{"formula": "cubic BiNaK₂", "sg": "Fm3̄m", "xc": "r2SCAN+rVV10", "net magnetic moment [μB per atom]": 0.00}
{"formula": "rhombohedral GaBeCo₄Si₂", "sg": "R3̄m", "xc": "r²SCAN", "remark": "the magnetic order is undecided", "net magnetic moment [μB per atom]": 0.23}
{"formula": "orthorhombic MoCaO₃", "sg": "Imma", "xc": "r²SCAN", "net magnetic moment [μB per atom]": 0.00}
{"formula": "tetragonal Ga₂BaPo₄", "sg": "I422", "xc": "r2SCAN+rVV10", "net magnetic moment [μB per atom]": 0.00}
{"formula": "TiO(SeO3)", "sg": "P-1", "xc": "r²SCAN", "net magnetic moment [μB per atom]": 0.00}
{"formula": "TlInSe2", "sg": "R-3m", "xc": "r²SCAN", "net magnetic moment [μB per atom]": 0.00}
{"formula": "monoclinic TiCdGeO₅", "sg": "Cc", "xc": "r²SCAN", "net magnetic moment [μB per atom]": 0.00}
{"formula": "orthorhombic InCaBr₃", "sg": "Cmcm", "xc": "r2SCAN+rVV10", "net magnetic moment [μB per atom]": 0.00}
{"formula": "tetragonal BeSn₄O₈B₂", "sg": "P4̄", "xc": "r²SCAN", "net magnetic moment [μB per atom]": 0.00}
{"formula": "tetragonal Al₅CoTi", "sg": "P4/mmm", "xc": "GGA-PBEsol", "net magnetic moment [μB per atom]": 0.00}
{"formula": "tetragonal MgNaF₃", "sg": "P4/mbm", "xc": "r²SCAN", "net magnetic moment [μB per atom]": 0.00}
{"formula": "tetragonal DyLa₃C₈", "sg": "P4/mmm", "xc": "r²SCAN", "remark": "4f moments left out", "net magnetic moment [μB per atom]": 0.00}
{"formula": "monoclinic BaB₂O₄H₂", "sg": "C2/m", "xc": "r²SCAN", "net magnetic moment [μB per atom]": 0.00}
{"formula": "Li2TaN2", "sg": "P-3m1", "xc": "r²SCAN", "net magnetic moment [μB per atom]": 0.00}
{"formula": "trigonal InTeBr", "sg": "P3m1", "xc": "r2SCAN+rVV10", "net magnetic moment [μB per atom]": 0.00}
{"formula": "Rb2C6H", "sg": "P-3m1", "xc": "r2SCAN+rVV10", "net magnetic moment [μB per atom]": 0.00}
{"formula": "LiSrN", "sg": "P42/mmc", "xc": "HSE", "net magnetic moment [μB per atom]": 0.00}
{"formula": "CsRbPb2F6", "sg": "R3", "xc": "r²SCAN", "net magnetic moment [μB per atom]": 0.00}
{"formula": "rhombohedral Ge₂O₃", "sg": "R3̄", "xc": "rev-vdW-DF2", "net magnetic moment [μB per atom]": 0.00}
{"formula": "tetragonal AlRbBr₄", "sg": "I4₁/a", "xc": "r²SCAN", "net magnetic moment [μB per atom]": 0.00}
{"formula": "rhombohedral PtIr₃La₂", "sg": "R3̄m", "xc": "r²SCAN", "net magnetic moment [μB per atom]": 0.00}
{"formula": "orthorhombic Li₂NaH₃", "sg": "Immm", "xc": "r²SCAN", "net magnetic moment [μB per atom]": 0.00}
{"formula": "trigonal MoNb₄Hf", "sg": "P3̄m1", "xc": "r²SCAN", "net magnetic moment [μB per atom]": 0.00}
{"formula": "PtTeICl", "sg": "P21/m", "xc": "optB86b-vdW", "net magnetic moment [μB per atom]": 0.00}